Calculated properties

crystal	symmetry	system	method	frequency of the lowest Γ-point optical mode (negative values denote imaginary frequencies) [cm⁻¹]
CuAu-ordered Ga2SbAs	P-4m2	+2.25% shear strain between [110] and [001]	PET-MAD-S 1.6 (machine-learned potential)	72.12